MgO, (H(i)–Sc(Mg)) defect complex, charge +1, spin 1/2, about C3v symmetry, nucleus: H with 4 O at 1.74 to 1.98 Å, 3 Mg at 1.88 Å and 1 Sc at 1.93 Å, part of the defect and with the most spin; HSE06 (remark: this charge is never the stable one); smallest-magnitude principal value of the ¹H hyperfine tensor 1066 MHz; middle principal ¹H HFC value by magnitude 1066 MHz; ¹H principal hyperfine coupling constant (largest in magnitude) 1073 MHz